Calculated properties

When a nearest-neighbor Hf_Ga–Zn_Ga pair in monoclinic gallium sesquioxide (ground-state configuration in each charge state) is calculated with DD-r2SCAN (remark: the supercell may bias an open shell's anisotropy; not checked against measurements), the minimum eigenvalue of the elastic dipole tensor P(q = +1), electron chemical potential at the VBM (positive for a defect that expands the host) is 12.3 eV, the middle of the three eigenvalues of the elastic dipole P, charge state q = +1, Fermi level pinned at the VBM, P > 0 for expansion is 15.2 eV and the most positive principal value of the elastic dipole tensor for charge state +1, Fermi level pinned at the VBM (positive for an expansive defect) is 15.7 eV.

When the etch step *OH + *OH → *O + H2O(g) (H2O forming from OH and a neighbouring OH; once the site has reacted with 2 HBr) on clean rutile SnO₂(110) surface (simulation box with 1.29 nm² in-plane area) is calculated with r2SCAN+rVV10 (remark: sensitive to the slab's thickness; the initial surface may have a lower form), the vacuum-aligned HOMO level of the starting slab is -7.74 eV and the lowest unoccupied level of the slab relative to the vacuum level before reaction is -6.32 eV.

We ran transition-state theory with Eckart tunneling on PBE0-D3(BJ)//ωB97X-D3(BJ) on the gas-phase abstraction Rh(acac)(cod) + CH3 → Rh(cyclo[CH2CH2CHCHCH2CHCHCH])(acac) + CH4 (acac: acetylacetonate, cod: 1,5-cyclooctadiene) (remark: not checked against measurements) and found that its log10 rate constant (cm3 molecule-1 s-1, 100 °C, high-P limit) is -15.2, its log10 rate constant (cm3 molecule-1 s-1, 200 °C, high-P limit) is -14.8, its log10 rate constant (cm3 molecule-1 s-1, 300 °C, high-P limit) is -14.5 and its log10 rate constant (cm3 molecule-1 s-1, 400 °C, high-P limit) is -14.2.

We ran LAK on r2SCAN geometries on an In atom (with a share of the trapped electrons; neighbours O at 2.08, 2.17, 2.29 and 2.38 Å; nearest metal Ga at 2.71 Å; 4.93 Å from the defect) at interstitial H (charge -1; as a hydroxyl; nearest metals Ga at 2.4 Å, Ga at 2.5 Å, In at 3.1 Å, Ga at 3.3 Å and Ga at 3.3 Å) in amorphous indium gallium zinc oxide with an atomic ratio of In:Ga:Zn = 1:2:1 (remark: such values missed their lab check, which had only other elements; a learned potential made the glass; metals trap two of the electrons, and in HSE06 such forms are almost never as stable as charge +1; includes a lasting rearrangement of the glass) and found that its ¹¹⁵In NQCC (C_Q) is -286 MHz and its asymmetry parameter of the nuclear quadrupole interaction is 0.59.

When the K_Ga defect in ZnInGaO₄ (IGZO) in R3m, no. 160 is calculated with DD-RSH-CAM, the free-to-bound emission linewidth at 300 K (electron capture in charge state 0) is 0.64 eV.

When gaseous InCl2(hfac) (name: dichloro(hexafluoroacetylacetonato)indium) is calculated with binary-encounter-Bethe (BEB) theory on G0W0 levels//ωB97X-D3(BJ) (remark: not checked against measurements), the total electron-impact ionization cross section Q_ion(12 eV) is 0.128 Å², the total electron-impact ionization cross section Q_ion(15 eV) is 1.93 Å², the total electron-impact ionization cross section Q_ion(20 eV) is 6.25 Å², the total electron-impact ionization cross section Q_ion(30 eV) is 14.4 Å², the total electron-impact ionization cross section Q_ion(50 eV) is 23.1 Å² and the total electron-impact ionization cross section Q_ion(70 eV) is 26.2 Å².

We ran r2SCAN on GaSb (gallium(III) antimonide) in F4̄3m, no. 216 (under uniaxial tension along [210], all other stress components relaxed) and found that its ε_trans along [001] at ε_axial = +15% is -6.0 %, its ε_trans along [001] at ε_axial = +17.5% is -7.4 %, its ε_trans along [001] at ε_axial = +20% is -8.9 %, its ε_trans along [001] at ε_axial = +22.5% is -11.4 %, its ε_trans along [001] at ε_axial = +25% is -14.0 % and its ε_trans along [001] at ε_axial = +27.5% is -17.4 %.

When the band of the umbrella of CH3 bonded to two Rh (one mode per cell) at the reacting site after the step OMe* → O* + CH3* (earlier: OMe is adsorbed alone) on bare Rh(111) (1.0 nm² cell) is calculated with rev-vdW-DF2 (remark: such values missed their lab check in r2SCAN+rVV10; the product may have lower forms), the vibrational frequency in the harmonic approximation is 1231 cm-1.

When an O atom (bonded to 1 O at 1.44 Å and 2 Hf at 2.05 to 2.65 Å; 3.1 Å from the defect's centre; 0.3 Å into the monoclinic HfO2 from the interface) at Y on Hf's site (charge +1; 1.0 Å into the monoclinic HfO2 from the interface) in a stack of monoclinic-phase (001) HfO₂ on top of a-SiO₂ is calculated with HSE06 ΔSCF (remark: atoms' shifts narrowly missed their lab check; one small model of the interface), the O 1s core-level shift (CLS) referenced to the same atom in the defect-free cell is 3.54 eV.

When the etch step (*Ge)(*Si)GeF2 + H(g) → (*Si)GeHF2 + *Ge• (H• breaking the Ge-Ge back bond; once the site has reacted with 1 F2) on F-terminated Si₀.₅Ge₀.₅(100)-(2×1) with one F per dimer atom (at a site with one Ge that starts bonded to F at 1.72, F at 1.78, Si at 2.40 and Ge at 2.43 Å, whose 2.43 Å bond breaks, 1.22 nm² cell) is calculated with r2SCAN+rVV10 (remark: one random arrangement of the alloy), the outward dipole moment of the cell with the products adsorbed, relative to the unreacted surface is 0.05 e Å.

When the aqueous cleavage of the Sn-O bond of Sn(OH)3-OZn(OH)(H2O)2 (a cluster model of an oxide of In, Ga, Zn or Sn, such as IGZO or ITO) by H2O2 (keeping its O-O bond) (+3 explicit H₂O, c(etchant) = 1 mol/L, metal first coordinates the entering group, alternative to the most favorable path found) is calculated with LC-ωPBE-D3(BJ)/SMD//B3LYP-D4 (remark: this method missed its lab check; the metal has fewer neighbors than in many solids, so may react far more easily than its film; the metal may hold too few waters; ωB97M-V's barriers on metals are below measured ones; forms with a further bridge, which can be much lower, were left out), the Gibbs free energy of activation ΔG‡ at 25 °C for the greatest climb from the reactants or any previously reached minimum is 53.1 kJ/mol.

When the aqueous-phase H₂O₂ oxidation of the Si(SiH₃)(OH)₂-SiH₃ cluster model of Si at its Si-Si bond (+1 explicit H2O, [etchant] = 1 M, multi-step oxidation mechanism) is calculated with DLPNO-CCSD(T)/CBS//B3LYP-D4 plus ωB97M-V/SMD solvation (remark: this method missed its lab check), the Gibbs free energy of activation ΔG‡ at 25 °C for the greatest climb from the reactants or any previously reached minimum is 115.2 kJ/mol and the log10 k (Eyring, per bond, k in s⁻¹, 25 °C, 1 M etchant) is -7.4.

We ran rev-vdW-DF2 on an ordered monolayer of the thiol C4H10S (R-SH → RS* + ½ H2, R = butyl) on adsorbate-free Al(111) surface (grafting density 4.84 molecules/nm², 1 per simulation cell) (remark: this kind of calculation missed its lab check; such changes were mostly too negative; a thicker slab binds a little more weakly) and found that its work function shift ΔΦ on coating is -0.97 eV.

We ran ωB97M-V/C-PCM//B3LYP-D4 on aqueous-phase scission of the tungsten–oxygen bond in WO₂(OH)-OWO₂OH (a molecular model for WO₃) by H₃PO₄ (2 additional explicit H₂O, etchant at 1 mol L⁻¹, path starting with binding of the new group at the metal center) (remark: this method missed its lab check; the change with temperature is unreliable; the metal has fewer neighbors than in many solids, so may react far more easily than its film; the metal may hold too few waters; ωB97M-V's barriers on metals are below measured ones; forms with a further bridge, which can be much lower, were left out) and found that its log10 k (Eyring, per bond, k in s⁻¹, 80 °C, 1 M etchant) is 3.2 and its log10 k (Eyring, per bond, k in s⁻¹, 160 °C, 1 M etchant) is 4.9.

When a surface Ge atom (bonded to 3 Ge, and to N of the adsorbate; 0.3 Å below the adsorbate-free surface's top heavy atom) beside the adsorbed product of the step SiH3(NiPr2) → SiH3* + NiPr2* on Ge(100)-p(2×2) (clean, buckled dimers) (surface coverage 0.78 nm⁻²) is calculated with HSE06 ΔSCF on r2SCAN+rVV10 geometries (remark: its lab check passed, but had no case like this; a 3p hole stands in for the 3d one; the product may have lower forms), the Ge 3d5/2 BE (vs. E_vac of the adsorbate-free surface, one-point calibration to experiment) is 34.27 eV and the Ge 3d5/2 CLS relative to the substrate component is 0.45 eV.

We ran LAK on r2SCAN geometries on an O atom (bonded to 4 Zn; 2.59 Å from the defect) at an O vacancy with one H 2.3 Å away (charge -1; as H on metal; the missing O was bonded to 1 Ga and 3 Zn; the metals nearest to the vacant site are Zn at 1.3 Å, Ga at 1.5 Å, Zn at 2.0 Å, Zn at 2.4 Å and Zn at 3.5 Å) in amorphous Ga-Zn-O with Ga:Zn = 1:5 (remark: such values missed their lab check; a learned potential made the glass; metals trap two of the electrons, and in HSE06 such forms are almost never as stable as charge +1) and found that its C_Q(¹⁷O) is 2.81 MHz.

When the Fe_N defect in V₂N (divanadium nitride) in P3̄1m, no. 162 (lowest-energy inequivalent site) is calculated with optB86b-vdW on r2SCAN geometries (remark: not checked against measurements), the E_sol(Fe) vs. bulk Fe and N₂ is 5.47 eV.

We ran r2SCAN+rVV10 with HSE06 band edges on the Cl_Se defect in rhombohedral dibismuth triselenide in R3̄m, no. 166 (at the 6c position, 3 × Bi at ⟨d⟩ = 2.85 Å, Δμ = 0 for every species exchanged, relative to its elemental phase) (remark: not checked against measurements) and found that its formation energy with the Fermi level at midgap is -0.99 eV and its equilibrium charge state for a mid-gap Fermi level is 1 e.

When the gas-phase insertion reaction of GeH₂ with Ta(CH₃)₃Cl₂ giving Ta(GeH₂CH₃)(CH₃)₂Cl₂ is calculated with PW6B95-D3(BJ)//ωB97X-D3(BJ) (remark: the same calculation in ωB97M-V missed its lab check on activation energies; part of the path wasn't followed, so the barrier may be higher), the enthalpy of activation at 298 K measured from the separated reactants along the singlet path is -20.8 kJ/mol.

We ran r2SCAN on a Ga atom (neighbours O at 1.83, 1.91 and 2.02 Å; H at 1.55 Å; nearest metal Ga at 2.92 Å; 1.55 Å from the defect) at an O vacancy holding two H (charge 0; as two H on metals; the missing O was bonded to 3 Ga; nearest metals Ga at 1.9 Å, Ga at 2.3 Å, Ga at 2.7 Å, Ga at 3.0 Å and Ga at 3.3 Å) in amorphous In-Ga-O with In:Ga = 1:2 (remark: such values missed their lab check; a learned potential made the glass; includes a lasting rearrangement of the glass) and found that its quadrupole interaction constant C_Q of the ⁷¹Ga nucleus is -37.9 MHz and its asymmetry parameter of the nuclear quadrupole interaction is 0.59.

We ran r2SCAN on Co diffusion by exchange with a vacancy in Ni₃Si (trinickel silicide) in Pm3̄m, no. 221 (replacing nickel, with a nickel-site vacancy as its partner) and found that its Bader charge of Co in the lowest-energy configuration is -0.07 e, its Co magnetic moment in the lowest-energy configuration is 1.15 μB, its ground-state relaxation volume is -3.0 Å^3, its d_min(Co-Si) in the lowest-energy configuration is 2.43 Å and its d_min(Co-Ni) in the lowest-energy configuration is 2.45 Å.

When the reaction Ti(CH3CH(CH2)O)(CH3CH(CH3)O)3* → Ti(CH3CH(CH3)O)3* + CH3CH(CH2)O* on Si/Ti-terminated Ti5Si3(0001) is calculated with harmonic transition-state theory on RPBE//rev-vdW-DF2 (remark: the program warned about an electronic state; the barrier may be too low, as DFT didn't follow the whole path), the log10 of the rate constant of the forward reaction in s⁻¹ at 200 °C is 13.0, the log10 of the rate constant of the forward reaction in s⁻¹ at 300 °C is 13.1, the log10 of the rate constant of the forward reaction in s⁻¹ at 400 °C is 13.1 and the lg(k_rev/s⁻¹) at 300 °C, site-normalised, unit coverages is 3.1.

We ran PBE0-D3(BJ)/SMD//B3LYP-D4 on the conversion of Si(NH₂)₃(SiH₃) and H₂O to Si(OH)(NH₂)₃ and SiH₄ in an aqueous medium (1 M undissociated species in pure water, implicit solvent only) (remark: checked against only a few measurements) and found that its reaction free energy at 25 °C is -106.2 kJ/mol.

We ran HSE06 on r2SCAN+rVV10 geometries on HfS2 (P-3m1) with V on 11.1% of the Hf sites (1.7×10²¹ cm⁻³) (bulk layered crystal, periodic array of neutral dopants, at the undoped r2SCAN+rVV10 lattice, no spin-orbit coupling) (remark: not checked against measurements) and found that its band-center energy of the second-lowest V d level in the minority-spin conduction band, referenced to the VBM is 2.66 eV, its band bottom of the second-lowest minority spin V d resonance in the conduction band relative to EV is 2.63 eV, its E_top − E_VBM of the second-lowest minority-spin V d-derived level in the conduction band is 2.75 eV, its filling of the second-lowest minority-spin V d level in the conduction band is 0.0 % and its V share of the second-lowest minority-spin V d level in the conduction band is 39 %.